Computed values

Crystal; Space group; Method; Result
hexagonal La2NiSnTe (lanthanum nickel tin telluride); P63/mmc, hexagonal; r²SCAN; "theoretical density 6.76 g/cm3; cohesive energy 4.80 eV atom⁻¹; density of states at the Fermi level 0.16 per eV per atom"
tetragonal LaRuAuP2 (lanthanum ruthenium gold phosphide); P4/nmm, tetragonal; HSE; computed band gap 0.0 eV
O3-type potassium chromite; -; HSE; E_form -2.0 eV atom⁻¹
rhombohedral AgNiMoF6 (silver nickel molybdenum fluoride); R3, rhombohedral; r2SCAN+U; "ferromagnetic stabilization energy at fixed geometry 1.5 meV per magnetic atom; change in ferromagnetic stabilization energy per 1% increase in volume -0.04 meV per magnetic atom; excess volume ΔV/V of the FM configuration over the antiparallel configuration -0.01 %; FM/AFM ratio of local magnetic moment magnitudes 1.01; absolute value of the change in E(↑↓) − E(↑↑) for a volume expansion of 1% 0.04 meV per magnetic atom; absolute volumetric strain at which the two magnetic states would have equal energy 41.8 %"